First-principles data

* Ga2CuSc [P4/mmm, no. 123]: HSE06 average DOS within approximately ±0.4 eV of the Fermi level 0.405 states/eV per atom
* (10-10)-oriented Sn2GaLa6 surface [P-62m, no. 189], 7.1 Å slab: r2SCAN average nearest-neighbor distance ⟨d_NN⟩ 3.139 Å, film thickness measured between the outermost atomic centers 5.462 Å, minimum nearest-neighbour distance 3.020 Å
* V2MoMn [P4/mmm]: HSE06 average DOS within approximately ±0.4 eV of the Fermi level 0.464 states/eV per atom
* YSiGeTaO8 [I-4m2, no. 119]: MACE-MPA-0 (machine-learned potential) elastic stiffness constant C44 52.45 GPa, largest normal-mode wavenumber at the simulation cell's Brillouin-zone center 859.9 cm-1, Poisson's ratio (Hill) 0.328, polycrystalline longitudinal elastic wave velocity v_l 6.857 km s⁻¹, v_t (polycrystal) 3.473 km s⁻¹, Debye characteristic temperature from elastic data 507.4 K
* (010)-oriented Al3Zn surface [C2/m, no. 12], 4.2 Å slab: PBEsol average DOS within approximately ±0.2 eV of the Fermi level 0.424 states/eV per atom
* Al4Ni2Co [R-3m, no. 166], iron incorporated on the nickel sublattice (Fe_Ni), 1 in every 8 substituted: SevenNet-l3i5 (machine-learned potential) energy of substitution 0.67 eV
* Al2Ga3P2Sb3 [Cm, no. 8]: HSE06 calculated minimum direct band gap 1.345 eV
* Zn3CdMg3O7 [Cm, no. 8], neutral interstitial oxygen (O_i), 28-site supercell, all Δμ = 0 relative to the elemental phases: HSE06 (remark: doubtful: it includes the strain energy of another functional's geometry) defect formation enthalpy ΔH_f 1.55 eV
* CoNi6Ru5 [Immm, no. 71]: PBEsol magnetic moment 0.13 Bohr magnetons per atom
* dreyerite (BVO), arsenic incorporated on the vanadium sublattice (As_V), 1 in every 6 substituted: r2SCAN calculated maximum gap around the Fermi energy 2.931 eV, calculated E_LUMO − E_HOMO 2.931 eV
* Ni5Cu3In4 [P3m1]: r2SCAN lattice constant a 4.256 Å, cell length c 10.60 Å
* (110)-oriented Ni4PtFe4Mn surface [P4mm, no. 99], 7.2 Å slab: HSE06 calculated bandgap 0.00 eV
* MoRuIr6Co4 [P-1]: PBEsol magnetic moment 0.27 Bohr magnetons per atom
* (110)-oriented Sn3Ir2 surface [C2/c, no. 15], 10.3 Å slab: PBEsol surface energy 1.29 J m-2
* Ca5LaN4 [C2/m]: LDA average DOS within approximately ±0.2 eV of the Fermi level 0.246 states/eV per atom
* BaSi2 (barium disilicide) [R-3m, no. 166], lanthanum incorporated on the barium sublattice (La_Ba), 1 in every 8 substituted: MACE-MPA-0 (machine-learned potential) energy of substitution -0.41 eV
* MnCaCs2F6 [Fm-3m, no. 225], chlorine incorporated on the fluorine sublattice (Cl_F), 1 in every 18 substituted: HSE06 energy of substitution 2.47 eV
* Nb4B2SnS [P-6m2, no. 187]: PET-MAD-S 1.6 (machine-learned potential) elastic stiffness constant C44 129.8 GPa, Poisson's ratio (Hill) 0.250, polycrystalline longitudinal elastic wave velocity v_l 6.163 km s⁻¹, v_t (polycrystal) 3.560 km s⁻¹, Debye characteristic temperature from elastic data 472.6 K
* In3AlN3P [P3m1], (11-20) surface, 7.1 Å film: r2SCAN ionization energy 5.14 eV
* CoTiBa4O8 [Cmmm, no. 65]: PBEsol+DMFT calculated bandgap 0.66 eV
* (11-20)-oriented MoCrCN surface [P3m1, no. 156], 5.6 Å slab: MACE-MPA-0 (machine-learned potential) surface energy 2.20 J m-2
* Ta4SrO11 [P6322, no. 182], yttrium incorporated on the tantalum sublattice (Y_Ta) (site 1 of 2), 1 in every 8 substituted: PBEsol total spin moment m_s of the cell 2 μ_B, largest local magnetic moment (spin contribution) 0.274 μ_B
* LiNbO3-type zinc metagermanate, niobium incorporated on the germanium sublattice (Nb_Ge), 1 in every 8 substituted: optPBE-vdW (remark: doubtful: it includes the strain energy of another functional's geometry) energy of substitution -2.65 eV
* Sn2AgScSe4 [P2/m, no. 10]: r2SCAN+rVV10 calculated maximum gap around the Fermi energy 0.272 eV, calculated E_LUMO − E_HOMO 0.272 eV